Calculated properties

Q: What does LAK on r²SCAN geometries give for an O atom (bonded to 1 Ga and 3 Zn; 3.90 Å from the defect) at an O vacancy holding two H (charge 0; as two H on metals; the missing O was bonded to 2 In and 2 Ga; nearest metals Ga at 1.8 Å, In at 2.1 Å, Ga at 2.4 Å, In at 2.5 Å and In at 3.6 Å) in amorphous InGaZnO<sub>4</sub> generated with a cooling rate of 270 K/ps (remark: such values missed their lab check; a learned potential made the glass)?
A: The ¹⁷O quadrupole coupling constant (C_Q) is 2.40 MHz.